Calculated properties

Within r2SCAN with semicore states, a Zn atom (bonded to 4 O at 1.93 to 2.21 Å) in amorphous In-Ga-Zn oxide (In:Ga:Zn = 1:3:6) (defect-free, quenched sample 3) (remark: such values missed their lab check; a learned potential made the glass) is found to have a quadrupole coupling C_Q of ⁶⁷Zn of 35.0 MHz. Within PBEsol on rescaled r2SCAN geometries, an isolated 3.11 nm thick (111) slab of Ir [Fm-3m, cubic] (14 ML thick) (remark: not checked against measurements) is found to have an excess energy over the bulk crystal (0 K) of 0.152 eV/atom and an excess energy per nominal surface area (0 K) of 2.68 J/m². Within HSE06 on r2SCAN+rVV10 geometries, ZnO (wurtzite), Mg content 66.7% of cation sites (no applied stress, one quasirandom Mg32Zn16O48 supercell, lowest-energy route found for polarity inversion of 48 f.u., path unconstrained) is found to have a computed band gap (at the transition state) of 4.11 eV. an overlayer of NO on the Mo/N-terminated (001) surface of β-Mo2N (slab cell with a surface area of 1.08 nm²) was studied in optB88-vdW//rev-vdW-DF2 (remark: not checked against measurements; the surface itself rearranges; lies above a mixture of thinner and denser layers in rev-vdW-DF2), where its mean adsorption energy per adsorbate (negative if bound) (13.0 per nm²) equals -2.42 eV. Within B3LYP-D4/C-PCM with no outer waters, the [YCl(H2O)7]²⁺ complex in water (CN 8 dodecahedron, mult. = 1) is found to have a O-H bond length of the most positive H of 0.970 Å, a zero-point energy of 444.8 kJ/mol and a coordination number of Y of 8. gaseous GeCl4(py) (name: tetrachloro(pyridine)germanium) was studied in PBE0-D3(BJ)//ωB97X-D3(BJ) (remark: not checked against measurements; DFT may falsely share the charge between the ion's pieces), where its adiabatic ionization energy (the cation is in loosely held pieces) equals 8.69 eV. (Y, Ta)-codoped t-HfO2 (P42/nmc) with dopants on 6.25% and 6.25% of cation sites, respectively (in-plane cell vectors of the polar phase's (001) plane scaled by -2% biaxial strain, own orientation of lowest energy, one special quasi-random Hf28Y2Ta2O64 cell) was studied in r²SCAN (remark: not checked against measurements; the tetragonal cell is distorted, and is tetragonal only on average), where its shortest edge of the pseudocubic cell equals 4.941 Å, its middle edge of the pseudocubic cell equals 5.150 Å and its longest edge of the pseudocubic cell equals 5.287 Å. An O atom (in CO; bonded to C) of reacted Mo(CO)6 (split into C5MoO5 (on Si) and CO (on Si)) on bare Si(100) slab with p(2×2) dimer buckling (adsorbed at a surface density of 0.85 × 10¹⁴ per cm²) was studied in r2SCAN on r2SCAN+rVV10 geometries (remark: other products may be lower; less sure, as electrons probably drifted into a level that the hole pulls down), where its Bader charge of O (with the core hole, counting its charge) equals -0.69 e and its adsorbate's gain of Bader electrons with the core hole (which overstates the charge transfer) equals 0.78. Within rev-vdW-DF2//r2SCAN+rVV10, the reaction [C6H4N3]* + Mo(CO)6 → [C6H4N3]Mo(CO)5* + CO at a full inhibitor layer of benzotriazole (bound by benzotriazole + OH* → C6H4N3* + H2O; 2.1 per nm²), less one molecule per cell, on a-SiO2 with an OH site density of 4.1 sites/nm² (in-plane cell area 1.45 nm²) (remark: not checked against measurements; one patch of a glass that a learned potential made; the reference layer relaxed to a lower form; the slab has a lower form) is found to have a reaction energy (from the separated reactants to the adsorbed products) of 0.36 eV and a reaction energy (from the separated reactants to the separated products) of 0.55 eV. Within transition-state theory on r2SCAN+rVV10 (no better than guessing on published processes), the initial uptake of tetrakis(dimethylamido)hafnium after the inhibitor 2,2,6,6-tetramethyl-3,5-heptanedione (enol) (100 Pa; a layer with a one-molecule gap in each cell wherever it stays) on bare W(110) versus amorphous Si3N4 with 4.3 NH2 and 4.3 NH per nm² (precursor pressure of 10 Pa) (remark: this method missed its lab check on sticking probabilities; first steps on ideal surfaces, not a film's selectivity; one patch of a glass that a learned potential made; the slab has a lower form; this approach missed its lab check on selectivity; uptake on W(110) may be too high) is found to have a log10 of the uptake rate on W(110) over that on Si3N4 (150 °C) of 0.8, a log10 of the uptake rate on W(110) over that on Si3N4 (250 °C) of 2.3 and a log10 of the uptake rate on W(110) over that on Si3N4 (350 °C) of 3.5. Within r2SCAN+rVV10//rev-vdW-DF2, SiN(C(CH3)(NCH(CH3)2))(CH(CH3)2)/CoSi(100) (Co/Si-terminated) (remark: the same calculation in rev-vdW-DF2 missed its lab check; the slab's lower magnetic state isn't used) is found to have a formation energy (against CH4(g), NH3(g), SiH4(g) and H2(g)) of 5.54 eV. Within optB88-vdW//rev-vdW-DF2, the reaction SiCl2I2* → SiCl2I* + I* on Si-terminated ZrSi2(021) (axes c < a < b) (remark: not checked against measurements) is found to have a reaction energy (each species adsorbed separately) of -1.75 eV. RhSn2 [Cmce] (r2SCAN structure, axes b < c < a) was studied in r²SCAN, where its ballistic conductance per area (across the (001) plane) equals 0.421 ×10¹⁵ S/m², its ballistic conductance per area (across the (100) plane) equals 0.162 ×10¹⁵ S/m², its ballistic conductance per area (across the (010) plane) equals 0.417 ×10¹⁵ S/m², its ballistic conductance per area (across the (110) plane) equals 0.381 ×10¹⁵ S/m², its ballistic conductance per area (across the (101) plane) equals 0.384 ×10¹⁵ S/m² and its ballistic conductance per area (across the (011) plane) equals 0.392 ×10¹⁵ S/m². A Zn atom (bonded to 4 O; 3.54 Å from the defect) at interstitial H (charge -1; as H on metal; nearest metals Zn at 1.6 Å, In at 1.8 Å, Ga at 2.5 Å, Zn at 3.0 Å and In at 3.2 Å) in non-crystalline InGaZnO4 formed by cooling at 270 kelvin per picosecond was studied in r²SCAN (remark: such values missed their lab check; a learned potential made the glass; usually not the lowest form at this charge), where its quadrupole coupling C_Q of ⁶⁷Zn equals 20.0 MHz and its field-gradient asymmetry η equals 0.52. Within ωB97X-D3(BJ), gaseous TaCl2(OMe) (name: dichloro(methoxo)tantalum) is found to have a Hirshfeld charge on the Ta atom of 0.39 e, a Hirshfeld charge on each Cl atom of -0.16 e and a Hirshfeld charge on the methoxo ligand of -0.06 e. Within r2SCAN+rVV10, the band of the antisymmetric Si-C stretch of CH3 bonded to Si (mixed with the rock of CH3 bonded to Si; 2 modes per cell) at the reacting site after the step C-H* + SiMe3(NMe2) → C-SiMe3* + HNMe2 on hydrogen-terminated diamond (111) surface with one H on each surface C (0.9 nm² per periodic cell) (remark: the product may have lower forms) is found to have a mean length of the stretching bonds of 1.897 Å, a Cartesian force constant between the bond's two atoms (along the bond) of 12.7 eV/Å² and a share of the named motion in the band of 68 %. The reaction Ga(C2H5)* + 2 F* → Ga vacancy + GaF2(C2H5)(g) at a top Ga atom (originally bonded to 5 F) on five-coordinate site of GaF3(01-12) (2.01 nm² slab cell) was studied in HSE06-D3(BJ)//r2SCAN+rVV10 (remark: not checked against measurements; a state may be metastable), where its desorption energy of the etch product equals 3.35 eV. Within r2SCAN+rVV10, the band of the Hf-Cl stretch of Cl bonded to Hf (one mode per cell) at the reacting site after the step HfCl4 → HfCl3* + Cl* on bare molybdenum (110) substrate (1.1 nm² per periodic cell) (remark: not checked against measurements; the product may have lower forms) is found to have an infrared intensity (per cell, field normal to the surface) of 21 km/mol. Within GGA-PBEsol, polar orthorhombic (Pca21) Hf0.5Zr0.5O2 with Dy on 12.5% of the cation sites and compensating vacancies on 3.12% of the O sites (stress-free, one quasi-random Hf14Zr14Dy4O62 cell) (remark: not checked against measurements) is found to have a lattice constant a of 5.250 Å, a lattice constant b of 5.075 Å and a lattice constant c of 5.121 Å. Within HSE06 on r2SCAN geometries, an O atom (bonded to 1 In and 2 Ga at 1.81 to 2.32 Å) in amorphous In-Ga oxide (In:Ga = 1:5) (defect-free, quenched sample 1) (remark: such values missed their lab check; a learned potential made the glass) is found to have a quadrupole coupling C_Q of ¹⁷O of 5.46 MHz. A Hf-on-B substitution in c-BAs (q = +1, Hf displaced from the lattice site after relaxation) was studied in HSE (remark: from a small supercell, whose images affect the defect strongly), where its on-site force constant of Hf (softest direction) equals 6.7 eV/Å², its on-site force constant of Hf (intermediate direction) equals 27.3 eV/Å² and its on-site force constant of Hf (stiffest direction) equals 27.3 eV/Å². The H interstitial in Mg1 O1 [Fm-3m, cubic] (1E20 defects/cc, defect charge -1, free-carrier scattering off) was studied in PBEsol (partly with r2SCAN force constants) + T-matrix and Boltzmann transport (remark: the same calculation in r2SCAN missed its lab check on dopants that give free carriers; the defect's scattering is probably a little low), where its lattice thermal conductivity at 300 K (with only the defect's force-constant change, as if it had no mass) equals 40.9 W/(m K). Within r²SCAN, Ru vacancy in RuSi [Pm-3m] is found to have a relaxation volume (108-site supercell) of -5.9 Å³. cleavage of chlorine from surface-bound SiHCl, with SiH and Cl both staying adsorbed, on tetragonal WSi2(112) terminated by silicon was studied in r2SCAN+rVV10//rev-vdW-DF2 (remark: not checked against measurements), where its reaction energy (each species adsorbed separately) equals -0.38 eV. Within GGA-PBEsol, Ge on Si's site in MoSi2 [I4/mmm] (remark: not checked against measurements) is found to have a formation energy relative to that of Ge's most stable site (extreme Mo-rich limit, where a native defect costs no energy) of 0.00 eV, a formation energy relative to that of Ge's most stable site (extreme Si-rich limit, where a native defect costs no energy) of 0.00 eV and a formation energy relative to that of Ge's most stable site (chemical potentials midway between their two extremes) of 0.00 eV. Within r²SCAN, substitutional Cl on Sc sites at the Σ5 (310)[001] STGB in L1₂ Al3Sc (with 0.95 solute atoms per square nanometre) (remark: not checked against measurements) is found to have a segregation energy from the same sort of site in bulk Al3Sc (negative if bound) (most stable site) of -1.96 eV. Pd2Si [P-62m] (r2SCAN structure) was studied in r2SCAN+SOC + Boltzmann transport with a constant mean free path (remark: not checked against measurements), where its transverse orbital magnetoresistance Δρ/ρ (averaged over three axes, with field times mean free path at 100 T nm) equals 1.7 %, its transverse orbital magnetoresistance Δρ/ρ (averaged over three axes, with field times mean free path at 1000 T nm) equals 49 %, its longitudinal orbital magnetoresistance Δρ/ρ (averaged over three axes, with field times mean free path at 100 T nm) equals 0.49 % and its longitudinal orbital magnetoresistance Δρ/ρ (averaged over three axes, with field times mean free path at 1000 T nm) equals 11 %. gaseous SnHEt (name: ethylhydridotin) was studied in ωB97M-V//ωB97X-D3(BJ), where its change in the cation's energy on relaxing from the neutral's geometry equals -0.35 eV and its change in the anion's energy on relaxing from the neutral's geometry equals -0.05 eV. Within r²SCAN, an isolated 0.22 nm thick (111) slab of Rh [Fm-3m, cubic] (1 ML thick) (remark: not checked against measurements; magnetic here, unlike the bulk, perhaps spuriously) is found to have an excess energy over the bulk crystal (0 K) of 1.842 eV/atom and an excess energy per nominal surface area (0 K) of 2.35 J/m². near-interfacial O_i defect in an a-Al2O3/a-InGaZn4O7 stack (2.5 Å deep in the amorphous InGaZn4O7 measured from interface #2, number of In bonds 3 for charge 0 e and 3 for charge -2 e) was studied in TASK (remark: one site in one model; includes a wider rearrangement of the stack; the defect moves or rebonds away from this site; not converged with the cell's size; the same calculation in HSE06 missed its lab check), where its effective correlation energy U (charge -1) equals -0.62 eV. Within HISS, a N vacancy in 2H-AlN (spin state with total moment 1 μB for defect charge +2 and 0 μB for defect charge +1) (remark: such values missed their lab check) is found to have a relaxation energy (charge +2, from the geometry of charge +1) of 1.20 eV, a Huang Rhys factor (charge +2, from the geometry of charge +1) of 34, an effective phonon energy (charge +2, along the +2/+1 configuration coordinate) of 31 meV, a relaxation energy (charge +1, from the geometry of charge +2) of 1.31 eV, a Huang Rhys factor (charge +1, from the geometry of charge +2) of 30 and an effective phonon energy (charge +1, along the +2/+1 configuration coordinate) of 39 meV. CH2CH* dissociation into CH2* and CH* on the Al/Ir-terminated IrAl(110) surface was studied in rev-vdW-DF2 (remark: not checked against measurements), where its reaction energy (each species adsorbed separately) equals 0.76 eV.